Computed values

the SnSSe/ZrSe₂ heterobilayer (SnSSe on top, ordered S-Sn-Se from the bottom) at the midpoint between the AbC AbC and AbC BcA stackings (anion positions in capital letters, lowest plane first, strained to remove the lattice mismatch) was studied in LDA (remark: not checked against measurements; rough, as the gap is nearly or fully closed), where its stacking energy relative to AbC AbC equals 38.99 meV per unit cell, its van der Waals gap (distance between facing atomic planes) equals 2.917 Å and its out-of-plane potential difference (top minus bottom, in vacuum) equals 192.5 mV.